At the PBEsol+D3(BJ) level, the (11-20) rhombohedral Na3LaCl6 surface (R-3, No. 148) (t_film = 14.0 Å) shows an IP of 6.58 eV.

According to HSE03, the (110) cubic HfNiGe surface (F-43m, No. 216) (t_film = 12.3 Å) has an IP of 4.13 eV.

At the N12 level, the (11-20) trigonal SrCaCu2P2 surface (P-3m1, No. 164) (t_film = 4.0 Å) shows an IP of 3.25 eV.

At the HISS level, the (11-20) trigonal Hg2Zn2S3Te surface (P3m1, No. 156) (t_film = 6.1 Å) shows an IP of 6.20 eV.

According to TASK, the (110) surface of CaNbO4 (P-1) (11.2 Å film) has an IP of 6.02 eV.

According to HSE06 hybrid DFT, the (110) surface of B4CO4 (I-4) (4.0 Å film) has an IP of 8.54 eV.

According to HSE06 hybrid DFT, a (100) film of BaZnTiSe4 (thickness: approx. 12 Å, indexing: ordered cell, substitution: Te for outermost Se) has an IP of 6.17 eV.

At the HSE06 hybrid DFT level, the (11-20) rhombohedral LiCrSe2 surface (R-3m, No. 166) (t_film = 14.6 Å) shows an IP of 5.42 eV.

According to r2SCAN meta-GGA, the (110) tetragonal lithium gallate surface (I-42d, No. 122) (t_film = 6.3 Å) has an IP of 6.53 eV.

At the HSE06 hybrid DFT level, the (11-20) trigonal Li2BaSrSb2 surface (P-3m1, No. 164) (t_film = 4.8 Å) shows an IP of 3.42 eV.

At the GGA-PBEsol level, the (100) monoclinic NaAgF2 surface (C2/m, No. 12) (t_film = 8.2 Å) shows an IP of 5.78 eV.

At the r2SCAN meta-GGA level, the (010) monoclinic MgY2HfO6 surface (P21/c, No. 14) (t_film = 8.5 Å) shows an IP of 6.01 eV.